Simulation summary

vdW-DF-cx predicts that Al6GaP3As4 (R3m) (remark: doubtful: it includes the strain energy of another functional's geometry) has a formation enthalpy of -0.49 eV/atom.
RPA@r2SCAN predicts that Sr2CdO3 (P-3m1, no. 164) has a formation enthalpy of -2.43 eV/atom.
DFT (PBEsol) predicts that Ba2Pt2ZnCd (C2/m, no. 12) has a formation enthalpy of -0.57 eV/atom.
WC predicts that In3GaP4 (P-4m2, no. 115) (remark: doubtful: it includes the strain energy of another functional's geometry) has a formation enthalpy of -0.24 eV/atom.
PET-OMat-S (machine-learned potential) predicts that Mg2CdZn2Se5 (R3m, no. 160) has a formation enthalpy of -0.89 eV/atom.
DFT (r2SCAN) predicts that LaTaO4 (lanthanum tantalate) (Cmc21, no. 36) has a formation enthalpy of -3.52 eV/atom.
vdW-DF3-opt1 predicts that AuRhF4 (Cmmm, no. 65) has a formation enthalpy of -1.07 eV/atom.
DFT-LDA gives MgTaPt6 (Cmmm) a formation enthalpy of -0.61 eV/atom.